Calculations on Pb4Bi in P-3m1 with PET-OMat-S (machine-learned potential) yield an average volume per atom of 32 Å³/atom. Calculations on Zn2Cd3Se2Te3 in Imm2, no. 44 (ε_biax = +1% in the (010) plane) with r2SCAN yield an average volume per atom of 30 Å³/atom.